Simulation summary

PBE gives MgO6Zn5 in Cm (+1.2% uniaxial strain along [100]) an electron effective mass m* of 0.19 m0. Experimentally, InN (P63mc) has a = 3.54, c = 5.704 Å (hexagonal) and a density of 6810 kg/m³ (wurtzite, 300 K). PBEsol predicts that wurtzite InN has a lattice parameter a of 3.539 Å, a lattice parameter c of 5.716 Å, a density of 6.901 g/cm3, an average nearest-neighbor distance of 2.157 Å and a minimum In–neighbor distance d_min of 2.157 Å. PBEsol gives GaAl5N3P3 in Cm (+0.5% biaxial strain in the (001) plane) a cell volume per atom of 14.9 A^3/atom. PBE gives a free-standing 2D crystal of ReS4Ta an average nearest-neighbor distance of 2.411 Å, a distance between the outermost atomic planes of 3.187 Å, a lattice parameter a of 3.213 Å, a unit-cell parameter b of 5.562 Å and a ⟨dNN⟩ (Ta site, 6-fold coordination) of 2.457 Å. HSE03 predicts that Cd3S2Te in I-4m2 has a calculated band gap Eg of 1.17 eV. GFN1-xTB (tight binding) predicts that Ge7Si3 in R3m (+3% biaxial strain in the (0001) plane, other dimensions held) (remark: doubtful: so small a gap may close between the k-points) has a calculated band gap Eg of 0.04 eV. r2SCAN gives ScLaBiFeO6 in R3 (+0.75% uniaxial strain along [0001]) (remark: not the ground state) a lattice parameter a of 5.675 Å, a lattice parameter c of 13.98 Å, a density of 6.960 g/cm3, an average nearest-neighbor distance of 2.083 Å, a shortest Sc nearest-neighbour distance of 2.078 Å and a longest center-to-vertex distance in the Sc coordination polyhedron of 2.118 Å. PBE0@PBE predicts that InGa2N3 in P3m1 has a calculated minimum direct band gap of 2.317 eV. MACE-MPA-0 (machine-learned potential) predicts that HfPbO4 in Cmmm has a formation enthalpy of -2.32 eV per atom. PET-OMat-S (machine-learned potential) predicts that Cd2Mn2N in Cmmm (remark: doubtful) has a bulk modulus B0 of 62 GPa. AM05 predicts that ordered Hf0.5Zr0.5N in R-3m (remark: doubtful: it includes the strain energy of another functional's geometry) has an energy difference ΔE with respect to the P-3m1 ordered configuration of -6.981 meV/atom. PBEsol predicts that rock-salt BaSe in Fm-3m has a ν (Hill average) of 0.262, a longitudinal wave velocity of the polycrystalline aggregate of 3.720 km/s, a S-wave velocity of the polycrystalline material of 2.112 km/s and a Debye characteristic temperature from elastic data of 213.4 K. AM05 gives GaMn6Sn in P-6m2 (no spin) a calculated band gap Eg of 0.00 eV. PET-OMat-S (machine-learned potential) predicts that TaZn2 in Fd-3m (+1% uniaxial strain along [111]) has an E_strain of 1.005 meV/atom and a uniaxial stress σ (positive in tension) of 2.116 GPa. PBE+D3 predicts that CGe2O2 in I-4m2 (+0.5% biaxial strain in the (001) plane) has an E_strain of 0.515 meV/atom and a mean in-plane stress σ∥ (positive = tensile) of 1.328 GPa. r2SCAN+rVV10 gives ordered Sn0.5Ge0.5S0.5Se0.5 in Pm an electron effective mass m* of 0.48 m0. PET-MAD-S 1.6+D3(BJ) (machine-learned potential) gives ordered Cd0.5Zn0.5Se0.5Te0.5 in Pm (-2% biaxial strain in the (001) plane) a cell volume per atom of 27.4 A^3/atom. PET-OMat-S (machine-learned potential) gives Cr2AgTe4 in Fd-3m (-0.5% biaxial strain in the (001) plane) an E_strain of 0.274 meV/atom and a mean in-plane stress σ∥ (positive = tensile) of -0.337 GPa. PBEsol gives ordered W0.5Mo0.5N in P3m1 (-3% biaxial strain in the (0001) plane) a cell volume per atom of 11.1 A^3/atom. CHGNet 0.3.0+D3(BJ) (machine-learned potential) predicts that SSeW in P-6m2 (+2.4% biaxial strain in the (0001) plane) has an E_strain of 14.69 meV/atom and a mean in-plane stress σ∥ (positive = tensile) of 5.404 GPa. PET-OMAD-S (machine-learned potential) gives Sn5Si3 in P-43m a GH of 23.90 GPa, a Young's modulus E in the Hill approximation of 62.06 GPa, a C11 of 73.16 GPa, a C12 of 40.43 GPa, a C44 of 30.80 GPa and a ν (Hill average) of 0.298. PBE predicts that CPb2Si in Pmm2 has a formation enthalpy of 0.46 eV per atom. SCAN predicts that AlRe2 in I4/mmm (remark: doubtful: it includes the strain energy of another functional's geometry) has a formation enthalpy of -0.36 eV per atom. In experiments on GeSe (Fm-3m), a = 5.73 Å (high-temperature cubic B1). In experiments on GeSe (orthorhombic, Pnma), the density is 5.529 g/cm³. PBE predicts that rock-salt GeSe in Fm-3m has a density of 5.547 g/cm3, an average nearest-neighbor distance of 2.831 Å, a lattice parameter a of 5.662 Å and a ⟨dNN⟩ (Se site, 6-fold coordination) of 2.831 Å.